CCSD(T)//ωB97X-D3(BJ) predicts that the gas-phase dissociative ionization e⁻ + AlCl(NEt2) → AlCl + NEt2⁺ (rearranged) + 2 e⁻ (remark: not checked against measurements) has a 0 K thermochemical threshold energy of 7.00 eV.
r2SCAN on HSE06 geometries predicts that F on O's site next to interstitial H in HfZrO4 (Pc) (polar orthorhombic phase, Hf and Zr in alternate (001) planes, charge -1, spin 1/2, on the O site with 1 Hf and 2 Zr at a mean 2.11 Å, about C1 symmetry, nucleus: Zr with 6 O at 2.12 to 2.48 Å, 1 F at 2.15 Å and 1 H at 2.16 Å, with the most spin) (remark: this charge is never the stable one) has a site spin magnetisation (Voronoi-cell integration) of 0.343 electrons.
rev-vdW-DF2 gives CHC(ads) on Pt(111) (surface cell area 1.29 nm²) (remark: the surface itself rearranges) a mean reaction energy per adsorbate for forming the adlayer from CH$_4$(g) and H$_2$(g), at 3.1 nm⁻² of 2.99 eV, a mean reaction energy per adsorbate for forming the adlayer from CH$_4$(g) and H$_2$(g), at 4.7 nm⁻² of 3.05 eV, a mean reaction energy per adsorbate for forming the adlayer from CH$_4$(g) and H$_2$(g), at 5.4 nm⁻² of 3.11 eV and a mean reaction energy per adsorbate for forming the adlayer from CH$_4$(g) and H$_2$(g), at 6.2 nm⁻² of 3.30 eV.
LAK + Landauer transport predicts that the Σ3 (44-5)‖(-2-27)[1-10] asymmetric tilt grain boundary in CsCl-type RuAl (remark: the same calculation in r2SCAN missed its lab check on pure metals' clean boundaries) has a specific resistance of 1.66 fΩ m², a mean reflection coefficient for electrons arriving from the (44-5) grain of 70.0 %, a mean reflection coefficient for electrons arriving from the (-2-27) grain of 68.4 % and a Landauer conductance per unit area of 0.4169 ×10¹⁵ S/m².
r2SCAN-D4//PBE0-D3(BJ) predicts that the gas-phase reaction Ta(OtBu)5 + NH3 → Ta(NH2)(OtBu)4 + tBuOH (remark: not checked against measurements) has a reaction enthalpy at 298 K of 40.8 kJ mol⁻¹.
r2SCAN+rVV10 gives rutile-structured TiO$_2$ with Ti-site Zr substitution (1 in 8 f.u.) ((110) layer lattice-matched to RuO$_2$ by in-plane strain, P1 symmetry) (remark: not checked against measurements; functionals give different space groups; for one orientation of the dopants) a total-energy difference (strained minus stress-free cell) of 71.0 meV per formula unit, a mean in-plane stress (positive for tension) of 1.2 GPa, a strain applied to the film plane via the basal-plane lattice parameter (tension positive) of -3.45 % and an in-plane strain ε$_∥$ applied via c (> 0 for tension) of 3.80 %.
DFT (r2SCAN) gives bcc W(100) slab with one Ta adsorbate atom per surface supercell (lateral cell area of 161 Å²) (remark: not checked against measurements; the bare face reconstructs in this cell) a share of surface-reflected electrons that conserve k∥ of 0.62 and a fraction of electrons undergoing interband reflection of 0.35.
RPBE//rev-vdW-DF2 gives the reaction Ir(MeCp)(chd)* + O* → Ir(cyclo[C(CH2)CHCHCHCH])(chd)* + OH* on Ir(211) (chd: 1,3-cyclohexadiene) a reaction barrier referenced to the separately adsorbed reactants of 2.51 eV.